Calculated properties

Compound & Space group & System & Functional & Remark & Result \\
\hline
gaseous SeCl(NiPr2) & - & name: chloro(diisopropylamido)selenium & G0W0@ωB97X-D3(BJ)//ωB97X-D3(BJ) & - & binding energy of the occupied level numbered 13 from the HOMO, degenerate sets counted once 16.8 eV; binding energy of the occupied level numbered 14 from the HOMO, degenerate sets counted once 18.1 eV \\
4H-SiC & - & selenium atom occupying a carbon lattice site (Se$_{\mathrm{C}}$), 4H polytype, charge +1, spin 1/2, on the hexagonal site of C, about Cs symmetry, nucleus: C with 4 Si at 1.84 to 1.89 Å, 1.84 Å from the atom with the most spin & HSE06 & - & principal ¹³C hyperfine coupling constant of smallest magnitude 48.7 MHz; ¹³C hyperfine principal value A$_{2}$ (intermediate in magnitude) 49.2 MHz; largest-magnitude principal value of the ¹³C hyperfine tensor 51.8 MHz; core-polarization correction to the ¹³C Fermi-contact hyperfine coupling 1.04 MHz \\
single silicon vacancy near the boundary between SiO$_{2}$ and (001) Si$_{0.5}$Ge$_{0.5}$ epitaxially strained to Si & - & 0.9 Å into the Si0.5Ge0.5 from interface 1, at a site bonded to 1 Ge + 2 O + 1 Si & HSE06 & one site in one model; the defect moves or rebonds away from this site & total spin magnetization in charge state -1 1 μ_B; shortest distance between neighbouring atoms across the vacancy, O-Si, charge state -1 1.63 Å; maximum Hirshfeld spin moment on a single atom (Si), charge state -1 0.25 μ_B \\
wurtzite GaN & P63mc & Li on Ga's site next to Mn on Ga's site, charge +1, spin 1/2, about Cs symmetry, nucleus: Ga with 4 N at 1.93 to 2.02 Å, 3.2 Å from the atom with the most spin, mean of 2 alike & r²SCAN on HSE06 geometries & the ground state is unsure; may not be the lowest state of this charge; may be spin-contaminated; the isotropic part lacks core polarization; in a test radical the isotropic part was over 25% off the all-electron value & ⁶⁹Ga isotropic hyperfine coupling 56.8 MHz; anisotropic part (A∥ − a$_{iso}$)/2 of the ⁶⁹Ga hyperfine interaction 4.46 MHz \\
bixbyite In$_{2}$O$_{3}$ & - & defect pair of a vacant indium site and a zinc atom occupying an indium lattice site (Va$_{\mathrm{In}}$–Zn$_{\mathrm{In}}$), 6-fold O-coordinated In site (mean distance 2.18 Å) and 6-fold O-coordinated In site (mean distance 2.19 Å), total magnetic moment 0 μB for q = -2 and 1 μB for q = -3, metastable configuration for q = -2 & r2SCAN & one charge is never the lowest (negative U); a lower electronic state was found; the pair isn't bound at some charges; such values missed their lab check & structural relaxation energy of the q = -2 state from the atomic positions of the q = -3 state 1.06 eV \\
TaC & Fm$\bar{3}$m, #225 & chromium atom occupying a tantalum lattice site (Cr$_{\mathrm{Ta}}$), chemical-potential range limited by precipitation of the pure elements or by vacancies forming spontaneously, without other compounds as competing phases & RPBE on r²SCAN geometries & not checked against measurements & solution energy of Cr under Ta-rich conditions, relative to bulk Cr 0.72 eV; solution energy of Cr under C-rich conditions, relative to bulk Cr 0.30 eV \\
α-cristobalite SiO2(101) with 4.9 single silanols per nm² & - & O atom (in C5H14OSbSiTe; bonded to C and Sb; accepting an H bond from O) of the adsorbed product of the step O-Sb(OEt)2* + Te(SiMe3)2 → O-Sb(OEt)(Te(SiMe3))* + SiMe3(OEt) (earlier: Sb(OEt)3 binds at O-H and loses OEt as EtOH), coverage 0.61 per nm² & r²SCAN ΔSCF on r²SCAN+rVV10 geometries & not checked against measurements; the product may have lower forms & initial-state part of the O 1s shift (relative to O bonded to C and Sb in gaseous Sb(OEt)3) 1.04 eV \\
SiGe (F-43m) with Se on 1.56% of the Si sites (3.7×10²⁰ cm⁻³) & - & ordered alloy, periodic array of neutral dopants, at the undoped r2SCAN lattice, site symmetry -43m, no spin-orbit coupling & HSE06 on r²SCAN geometries & not checked against measurements & calculated band gap E$_{g}$ of the undoped host 1.092 eV \\
amorphous-phase GeSe$_{2}$ & - & reaction Ge-Se + HCl → Ge-Cl + H-Se of one molecule with one Ge-Se bond, one representative site, d(Ge–Se) = 2.38 Å, ∠Ge–Se–Ge = 80°, attacked Ge bound to 4 Se, leaving Se to 2 Ge & r²SCAN+rVV10 & barely checked against measurements; a learned potential made the glass; probably about 0.2 eV too low, to judge by coupled cluster on molecules; the highest of 2 saddles & E$_{TS}$ (vs. free gas + empty glass) 0.79 eV; activation energy relative to the molecule's lowest-energy state next to the bond 1.21 eV \\
amorphous Ga-Zn oxide (Ga:Zn = 2:1) & - & O atom (bonded to 2 Ga and 1 Zn; 3.41 Å from the defect) at an O vacancy (charge +2; the missing O was bonded to 2 Ga and 1 Zn; nearest metals Zn at 1.7 Å, Ga at 2.2 Å, Ga at 2.6 Å, Ga at 3.1 Å and Zn at 3.1 Å) & LAK on r²SCAN geometries & such values missed their lab check; a learned potential made the glass; includes a lasting rearrangement of the glass & C_Q (e²qQ/h) of ¹⁷O 4.95 MHz \\
gaseous As(SMe)3 & - & name: tris(methanethiolato)arsine & ωB97M-V//ωB97X-D3(BJ) & - & positive-ion energy change on relaxing from the neutral's geometry -0.36 eV \\
bare 2×2 adatom–rest-atom reconstructed (111) face of Si & - & Cl atom (bonded to Si of the surface) of reacted ZrCl4 (split into Cl3Zr (on Si) and Cl (on Si)), θ = 0.65 nm⁻² & PBEsol ΔSCF on r²SCAN+rVV10 geometries & not checked against measurements; the real surface's full reconstruction is left out; other products may be lower & chemical shift ΔE$_{b}$ of the chlorine 2p3/2 binding energy relative to chlorine bonded to zirconium in ZrCl$_{4}$ vapour -2.14 eV \\
fluorinated anatase TiO$_{2}$ (001) surface (4.7 terminal F/nm²) with 4.7 HF/nm² adsorbed & - & 1.28 nm^2 surface supercell & r²SCAN+rVV10 & a rebuilt layer, which a real surface needn't reach & number of broken back bonds per cell 4 \\
hydrogen interstitial (H_i) in amorphous In-Al oxide with In:Al = 2:1 & - & - & HSE06 (relaxed in HSE06) & a learned potential made the glass; not checked against measurements; the RPA puts such levels lower in energy; some of its traps are shallow in r2SCAN, and may ionise in a larger cell & standard deviation among sites of the thermodynamic charge transition level (+1/-1) 0.23 eV; σ of ε(+1/-1) over sites, after any downhill hop at each charge 0.22 eV \\
β-Ga$_{2}$O$_{3}$ & - & defect pair of a magnesium atom occupying a gallium lattice site and an iron atom occupying a gallium lattice site (Mg$_{\mathrm{Ga}}$–Fe$_{\mathrm{Ga}}$), charge -1, spin 5/2, on the Ga site with 6 O at a mean 2.00 Å and the Ga site with 6 O at a mean 2.00 Å, about C1 symmetry, nucleus: O with 3 Ga at 1.85 to 2.09 Å and 1 Fe at 2.07 Å, 2.07 Å from the atom with the most spin & PBEsol on HSE06 geometries & - & isotropic ¹⁷O hyperfine constant A$_{iso}$ -10.0 MHz; anisotropic ¹⁷O hyperfine coupling constant b (A∥ = a + 2b) -3.01 MHz; ¹⁷O NQCC -2.78 MHz; integrated spin magnetization in the atom's Voronoi volume 0.099 electrons \\
Ge(111) with one Br on each top Ge atom & - & etch step (*Ge)3GeBr + H2O(g) → (*Ge)2GeBr(OH) + *GeH (H2O breaking the Ge-Ge back bond), 1.25 nm^2 surface supercell & transition-state theory on HSE06-D3(BJ)//r²SCAN+rVV10 with a ωB97M-V cluster correction & r2SCAN+rVV10 missed its lab check on barriers & log10 of the gas-surface reaction rate per open site in s⁻¹ at 1 Torr and 25 °C, gas phase as the initial state -42.9; log10 of the gas-surface reaction rate per open site in s⁻¹ at 1 Torr and 250 °C, gas phase as the initial state -23.6; log10 of the gas-surface reaction rate per open site in s⁻¹ at 1 Torr and 600 °C, gas phase as the initial state -13.2; log10 of the first-order rate constant in s⁻¹ for reaction of the adsorbed reactant at 25 °C -36.1 \\